DFT results

Tb2Ir2Ge (C2/c) by DFT-r2SCAN => resistivity at 300 K 111.0 μΩ cm